DFT results

Crystal & Symmetry & Case & Functional & Remark & Result \\
\hline
rutile (titania) & - & titanium vacancy defect ($\mathrm{Vac_{Ti}}$), charge -3, spin 1/2, about C1 symmetry, nucleus: O with 3 Ti at 1.89 to 2.06 Å, 2.83 Å from the atom with the most spin & r2SCAN on HSE06 geometries & this charge is never the stable one; in a test radical the isotropic part was over 25% off the all-electron value & isotropic hyperfine parameter a for ¹⁷O -5.05 MHz; A$_{dip}$(¹⁷O) (A∥ = A$_{iso}$ + 2A_dip) -4.66 MHz \\
bixbyite indium sesquioxide & - & hydrogen–zinc complex ($\mathrm{H_{i}}$–$\mathrm{Zn_{In}}$), charge +1, spin 1/2, on the In site with 6 O at a mean 2.19 Å, about C1 symmetry, nucleus: O with 4 In at 2.14 to 2.29 Å, 2.66 Å from the atom with the most spin & HSE & - & isotropic hyperfine parameter a for ¹⁷O -12.4 MHz; A$_{dip}$(¹⁷O) (A∥ = A$_{iso}$ + 2A_dip) -15.9 MHz; ¹⁷O nuclear quadrupole coupling e²Qq/h -1.33 MHz; η$_{EFG}$ 0.33; spin density integrated over the atom's Voronoi cell 0.089 electrons; l = 0 projected spin population in the atom's PAW sphere 0.002 electrons \\
hexagonal germanium oxide & - & hydrogen interstitial ($\mathrm{H_{i}}$), charge 0, spin 1/2, about C1 symmetry, nucleus: O with 2 Ge at 1.73 to 1.78 Å, 1.78 Å from the atom with the most spin & r2SCAN on HSE06 geometries & this charge is never the stable one; in a test radical the isotropic part was over 25% off the all-electron value & isotropic hyperfine parameter a for ¹⁷O -55.6 MHz; A$_{dip}$(¹⁷O) (A∥ = A$_{iso}$ + 2A_dip) -6.71 MHz \\
quartz (silicon dioxide) & P3$_{2}$21 & copper–aluminum complex ($\mathrm{Cu_{i}}$–$\mathrm{Al_{Si}}$), charge -1, spin 1/2, about C2 symmetry, nucleus: O with 2 Si at 1.62 Å, 4.59 Å from the atom with the most spin, mean of 2 alike & DD-PBE0 on HSE06 geometries & this charge is never the stable one & isotropic hyperfine parameter a for ¹⁷O -4.27 MHz; A$_{dip}$(¹⁷O) (A∥ = A$_{iso}$ + 2A_dip) -1.14 MHz; ¹⁷O nuclear quadrupole coupling e²Qq/h -5.09 MHz; spin density integrated over the atom's Voronoi cell 0.006 electrons \\
β-gallia & C2/m & phosphorus incorporated on the oxygen sublattice ($\mathrm{P_{O}}$), charge +2, spin 1/2, on the O site with 3 Ga at a mean 1.91 Å, about C1 symmetry, nucleus: O with 3 Ga at 1.85 to 1.95 Å, 2.76 Å from the atom with the most spin & DD-PBE0 on HSE06 geometries & this charge is never the stable one & isotropic hyperfine parameter a for ¹⁷O -18.7 MHz; A$_{dip}$(¹⁷O) (A∥ = A$_{iso}$ + 2A_dip) -6.59 MHz; ¹⁷O nuclear quadrupole coupling e²Qq/h 4.81 MHz; spin density integrated over the atom's Voronoi cell 0.043 electrons \\
θ-aluminium oxide & C2/m & fluorine incorporated on the oxygen sublattice ($\mathrm{F_{O}}$), charge 0, spin 1/2, on the O site with 3 Al at a mean 1.79 Å, about Cs symmetry, nucleus: O with 3 Al at 1.75 to 1.87 Å, 1.75 Å from the atom with the most spin, mean of 2 alike & HSE & this charge is never the stable one & isotropic hyperfine parameter a for ¹⁷O -69.0 MHz; A$_{dip}$(¹⁷O) (A∥ = A$_{iso}$ + 2A_dip) -6.31 MHz; ¹⁷O nuclear quadrupole coupling e²Qq/h 2.69 MHz; η$_{EFG}$ 0.06; spin density integrated over the atom's Voronoi cell 0.051 electrons; l = 0 projected spin population in the atom's PAW sphere 0.008 electrons \\
monoclinic hafnium dioxide & - & ruthenium incorporated on the hafnium sublattice ($\mathrm{Ru_{Hf}}$), charge +1, spin 3/2, about C1 symmetry, nucleus: O with 1 Ru at 1.87 Å and 2 Hf at 2.13 to 2.20 Å, 1.87 Å from the atom with the most spin & r2SCAN on HSE06 geometries & in a test radical the isotropic part was over 25% off the all-electron value & isotropic hyperfine parameter a for ¹⁷O -9.96 MHz; A$_{dip}$(¹⁷O) (A∥ = A$_{iso}$ + 2A_dip) 6.44 MHz \\
indium gallium zinc oxide & P2/m & indium vacancy defect ($\mathrm{Vac_{In}}$), Ga and Zn ordered in rows, charge 0, spin 1/2, on the In site with 6 O at a mean 2.19 Å, about C1 symmetry, nucleus: O with 1 Ga at 1.87 Å and 2 Zn at 1.95 to 1.97 Å, 3.55 Å from the atom with the most spin & DD-PBE0 on HSE06 geometries & the state is in doubt & isotropic hyperfine parameter a for ¹⁷O -3.40 MHz; A$_{dip}$(¹⁷O) (A∥ = A$_{iso}$ + 2A_dip) -2.32 MHz; ¹⁷O nuclear quadrupole coupling e²Qq/h 2.90 MHz; spin density integrated over the atom's Voronoi cell 0.012 electrons \\
baddeleyite (zirconium oxide) & - & iron incorporated on the zirconium sublattice ($\mathrm{Fe_{Zr}}$), charge +2, spin 3, about C1 symmetry, nucleus: O with 1 Fe at 1.94 Å and 3 Zr at 2.26 to 2.73 Å, 1.94 Å from the atom with the most spin & DD-PBE0 on HSE06 geometries & - & isotropic hyperfine parameter a for ¹⁷O -6.53 MHz; A$_{dip}$(¹⁷O) (A∥ = A$_{iso}$ + 2A_dip) -3.42 MHz; ¹⁷O nuclear quadrupole coupling e²Qq/h -3.26 MHz; spin density integrated over the atom's Voronoi cell 0.163 electrons \\
cubic Y2O3 & Ia-3 & vacancy of O, charge +1, spin 1/2, about C1 symmetry, nucleus: O with 4 Y at 2.17 to 2.35 Å, 6.23 Å from the atom with the most spin & DD-PBE0 on HSE06 geometries & - & isotropic hyperfine parameter a for ¹⁷O -7.92 MHz; A$_{dip}$(¹⁷O) (A∥ = A$_{iso}$ + 2A_dip) -1.31 MHz; ¹⁷O nuclear quadrupole coupling e²Qq/h -0.81 MHz; spin density integrated over the atom's Voronoi cell 0.009 electrons \\
magnesia & - & oxygen–magnesium divacancy ($\mathrm{Vac_{O}}$–$\mathrm{Vac_{Mg}}$), charge -1, spin 1/2, about C4v symmetry, nucleus: O with 6 Mg at 2.09 to 2.13 Å, 3.66 Å from the atom with the most spin, mean of 4 alike & PBEsol on HSE06 geometries & - & isotropic hyperfine parameter a for ¹⁷O -17.6 MHz; A$_{dip}$(¹⁷O) (A∥ = A$_{iso}$ + 2A_dip) -2.58 MHz; ¹⁷O nuclear quadrupole coupling e²Qq/h -0.58 MHz; spin density integrated over the atom's Voronoi cell 0.019 electrons \\
4H-SiC & P63mc & interstitial H next to interstitial O, 4H polytype, charge 0, spin 1/2, about C1 symmetry, nucleus: O with 1 C at 1.41 Å and 2 Si at 1.73 to 1.87 Å, part of the defect, 1.87 Å from the atom with the most spin & DD-PBE0 on HSE06 geometries & this charge is never the stable one & isotropic hyperfine parameter a for ¹⁷O -62.7 MHz; A$_{dip}$(¹⁷O) (A∥ = A$_{iso}$ + 2A_dip) -0.34 MHz; ¹⁷O nuclear quadrupole coupling e²Qq/h 9.54 MHz; spin density integrated over the atom's Voronoi cell 0.012 electrons \\
zinc(II) oxide & - & vacancy–fluorine complex ($\mathrm{Vac_{Zn}}$–$\mathrm{F_{O}}$), charge +1, spin 1, about Cs symmetry, nucleus: O with 4 Zn at 1.95 to 1.98 Å, 3.02 Å from the atom with the most spin, mean of 2 alike & PBEsol on HSE06 geometries & - & isotropic hyperfine parameter a for ¹⁷O -0.62 MHz; A$_{dip}$(¹⁷O) (A∥ = A$_{iso}$ + 2A_dip) -3.38 MHz; ¹⁷O nuclear quadrupole coupling e²Qq/h -0.53 MHz; spin density integrated over the atom's Voronoi cell 0.045 electrons \\
hexagonal lanthanum(III) oxide & P$\bar{3}$m1 & oxygen divacancy ($\mathrm{Vac_{O}}$–$\mathrm{Vac_{O}}$), charge -3, spin 3/2, on the O site with 4 La at a mean 2.39 Å and the O site with 4 La at a mean 2.39 Å, about C2h symmetry, nucleus: O with 4 La at 2.34 to 2.44 Å, 4.65 Å from the atom with the most spin, mean of 4 alike & r2SCAN on HSE06 geometries & the ground state is unsure; in a test radical the isotropic part was over 25% off the all-electron value & isotropic hyperfine parameter a for ¹⁷O -0.71 MHz; A$_{dip}$(¹⁷O) (A∥ = A$_{iso}$ + 2A_dip) -0.55 MHz \\
gallium(III) nitride & - & vacancy–oxygen complex ($\mathrm{Vac_{Ga}}$–$\mathrm{O_{N}}$), charge +1, spin 3/2, about Cs symmetry, nucleus: O with 3 Ga at 1.91 to 1.92 Å, part of the defect, 3.57 Å from the atom with the most spin & PBEsol on HSE06 geometries & a state with opposed spins is lower; the ground state is unsure & isotropic hyperfine parameter a for ¹⁷O -0.17 MHz; A$_{dip}$(¹⁷O) (A∥ = A$_{iso}$ + 2A_dip) -1.15 MHz; ¹⁷O nuclear quadrupole coupling e²Qq/h 4.98 MHz; spin density integrated over the atom's Voronoi cell 0.024 electrons \\
hafnon (hafnium orthosilicate) & - & vacancy–nitrogen complex ($\mathrm{Vac_{O}}$–$\mathrm{N_{O}}$), charge +2, spin 1/2, about Cs symmetry, nucleus: O with 1 Si at 1.63 Å and 2 Hf at 2.12 to 2.30 Å, 2.71 Å from the atom with the most spin, mean of 2 alike & r2SCAN on HSE06 geometries & in a test radical the isotropic part was over 25% off the all-electron value & isotropic hyperfine parameter a for ¹⁷O -14.2 MHz; A$_{dip}$(¹⁷O) (A∥ = A$_{iso}$ + 2A_dip) -6.00 MHz \\